Within vdW-DF2, NiGaSnSiO<sub>6</sub> [#146] is found to have a N(E) within ~0.4 eV of E<sub>F</sub> of 0.332 states/eV per atom, a spin polarization near E<sub>F</sub> of -64.62 % and a maximum spin magnetic moment on a single atom of 1.383 μ_B.
S substituting for P in Be2Sn2PAs3 [C2] (1 in 6) was studied in LDA, where its calculated largest energy gap near the Fermi level equals 0.615 eV and its calculated HOMO-LUMO gap equals 0.000 eV.
Within HSE, Ba<sub>3</sub>SrZn<sub>3</sub>F<sub>14</sub> [#157] is found to have a calculated energy gap of 7.4 eV.
Within SCAN, WN2 [Fm-3m] is found to have a N(E) within ~0.4 eV of E<sub>F</sub> of 0.593 states/eV per atom.
Within r²SCAN, V<sub>P</sub><sup>×</sup> in CaCdPH [#186] (32-atom supercell, referenced to the pure elements) (remark: doubtful) is found to have a formation energy of 2.8 eV.
Within HSE, a neutral Sb vacancy (6-fold site) in BaPd6Sb4 [P-6m2] (33-atom cell) is found to have a N(E) within ~0.4 eV of E<sub>F</sub> of 0.383 states/eV per atom.
Within PET-OMAD-S (machine-learned potential), Hf<sub>4</sub>Ru<sub>3</sub>Ir [#139] is found to have a volume per atom of 17 Å³ per atom.
Within r2SCAN+rVV10, a neutral Te interstitial in HfZrTa2Te8 [P-3m1] (36-atom cell) (remark: doubtful: the cells may differ in a second way, such as a distortion that only some of them made, so their differences needn't come from the stated change) is found to have a N(E) within ~0.4 eV of E<sub>F</sub> of 0.386 states/eV per atom.
Within MACE-MPA-0 (machine-learned potential), Ca12Sn3SiO4 [P4/mmm] is found to have an arithmetic mean of the Voigt and Reuss shear moduli of 43.86 GPa, an E<sub>Hill</sub> of 105.8 GPa, a max. Γ phonon freq. (computed cell) of 338.5 cm-1, a ν<sub>VRH</sub> of 0.206, a polycrystalline longitudinal elastic wave velocity v<sub>l</sub> of 5.910 km/s and an isotropic aggregate V<sub>S</sub> of 3.598 km/s.
Within PET-OMat-S (machine-learned potential), WMoSi<sub>2</sub> [#99] is found to have a volume per atom of 14 Å³ per atom.
Within GGA-PBEsol, Sr<sub>2</sub>Ag<sub>2</sub>ZrS<sub>5</sub> [#12] is found to have a calculated energy gap of 0.2 eV.
A (110) thin film of Ti<sub>2</sub>TaBi (~12 Å thick, outermost Bi replaced by P) was studied in GGA-PBEsol, where its average nearest-neighbor distance equals 2.741 Å, its thickness d from the bottommost to the topmost atom equals 9.574 Å and its nearest-neighbor distance between a substituted site and the rest of the film equals 2.727 Å.
a TaNbMo<sub>2</sub>(100) slab [#35] (9.5 Å slab) was studied in GGA-PBEsol, where its N(E) within ~0.2 eV of E<sub>F</sub> equals 1.147 states/eV per atom.
Within SevenNet-l3i5 (machine-learned potential), NbMoC<sub>2</sub> [#189] is found to have a bulk modulus B of 273 GPa.
Ag4SnSe5 [I4/m] was studied in MACE-MPA-0 (machine-learned potential), where its elastic stiffness constant C<sub>44</sub> equals 14.83 GPa, its ν<sub>VRH</sub> equals 0.342, its polycrystalline longitudinal elastic wave velocity v<sub>l</sub> equals 3.304 km/s, its isotropic aggregate V<sub>S</sub> equals 1.617 km/s and its Debye temperature derived from elastic moduli equals 192.8 K.
Ge<sub>Pt</sub><sup>×</sup> (5-fold site) in Ba<sub>2</sub>Pt<sub>3</sub>CuGe<sub>4</sub> [#115] (30-atom supercell, referenced to the pure elements) was studied in PET-OMat-S (machine-learned potential), where its formation energy equals 0.8 eV.
The (100) surface of MgMnSi [P4/nmm] (3.8 Å film) was studied in HSE (remark: doubtful: the result may owe much to the strain of another method's geometry), where its net magnetic moment μ equals 1.3 μ_B/atom.
Within HISS, a Sc<sub>2</sub>ZrZn(110) slab [#123] (9.0 Å slab) is found to have a calculated energy gap of 0.0 eV.
Within r²SCAN, a SrCaCu<sub>2</sub>P<sub>2</sub>(11-20) slab [#164] (6.0 Å slab) is found to have an E<sub>surf</sub> of 1.2 J/m².
a TiCo<sub>5</sub>Al<sub>4</sub>(101) slab [#123] (5.6 Å slab) was studied in GGA-PBEsol, where its net magnetic moment μ equals 0.2 μ_B/atom.
Within GGA-PBEsol, Heusler HfNi<sub>2</sub>Al [#225] is found to have a N(E) within ~0.4 eV of E<sub>F</sub> of 0.667 states/eV per atom.
A neutral Pd interstitial in Pd3Zn2O8 [C2/m] (26-atom cell, from the pure elements) was studied in HSE (remark: doubtful: it includes the strain energy of another functional's geometry), where its formation energy equals 2.9 eV.
Within r²SCAN, a ScAsS(100) slab [#129] (9.1 Å slab) is found to have an E<sub>surf</sub> of 1.0 J/m².
Within r2SCAN+rVV10+SOC, the (010) surface of MgCdZn3Te5 [Cm] (8.8 Å film) (remark: doubtful: it includes the strain energy of another functional's geometry) is found to have an E<sub>surf</sub> of 0.4 J/m².
Br<sub>I</sub> (2-fold site) in KYIn<sub>2</sub>I<sub>6</sub> [#146] (sublattice concentration 1/18) was studied in HSE, where its calculated largest energy gap near the Fermi level equals 3.365 eV and its calculated HOMO-LUMO gap equals 3.365 eV.
K2TeBr4I2 [C2/m] was studied in r²SCAN, where its electron effective mass m* equals 0.61 m_e.
Within HSE, a neutral As vacancy (site 1 of 2) in GaAl2N2As [P1] (24-atom cell) is found to have a N(E) within ~0.4 eV of E<sub>F</sub> of 0.107 states/eV per atom.
Zr4Ni7PdSb4 [P-6m2] (close pair) was studied in GGA-PBEsol, where its N(E) within ~0.4 eV of E<sub>F</sub> equals 0.605 states/eV per atom and its E<sub>int</sub> of the pair (< 0 for attraction) equals 0.003 eV.
Ga<sub>Cu</sub> in 3R delafossite YCuO<sub>2</sub> (sublattice concentration 1/13) was studied in HSE, where its calculated largest energy gap near the Fermi level equals 2.106 eV and its calculated HOMO-LUMO gap equals 2.106 eV. In experiments on undoped YCuO2 (phase not stated), the optical gap is 3.5 eV.
Within r²SCAN, Sb<sub>Te</sub> in Li<sub>2</sub>MgGeTe<sub>4</sub> [#82] (sublattice concentration 1/16) is found to have a net μ<sub>spin</sub> per cell of 1 μ_B and a maximum spin magnetic moment on a single atom of 0.334 μ_B.
Within r²SCAN, four-layer hexagonal BaRuO<sub>3</sub> is found to have a lattice parameter a of 5.733 Å and a unit-cell parameter c of 9.469 Å. When it is measured, a = 5.729, c = 9.5 Å (4H).
Within r²SCAN, Ge<sub>P</sub> (site 4 of 5) in B<sub>6</sub>P<sub>5</sub>Sb [#8] (sublattice concentration 1/10) is found to have a substitution energy of 1.9 eV.